PtKCsC₂ (P2/m), superlattice, 1/1 stacking by r2SCAN meta-GGA -> calculated bandgap 0.78 eV
GaInSe₂, freestanding sheet, 2L, θ = 180°, Se atop Se by PBE+D3(BJ) -> calculated bandgap 1.18 eV
BiSbTe₃, freestanding sheet, bilayer, 180° twist, Te above subsurface Te by HSE06@PBE -> calculated bandgap 0.77 eV
Cd₂AsBr, freestanding sheet, parallel-stacked bilayer, Cd on top of Br by PBE+D3(BJ) -> calculated bandgap 0.00 eV
NbTaCN (Pmm2), superlattice, 2/2 stacking by LAK -> calculated bandgap 0.00 eV
BiSnSbTe₄, freestanding sheet, 2L, θ = 0°, Te aligned over a deeper Te atom by rVV10 -> calculated bandgap 0.43 eV
Sc₂SeTe₂, freestanding sheet, parallel-stacked bilayer, Te on top of Se by HSE03 -> calculated bandgap 0.97 eV
Nb₂KRbO₆ (P4mm), superlattice, 1/1 stacking by BLYP -> calculated bandgap 1.68 eV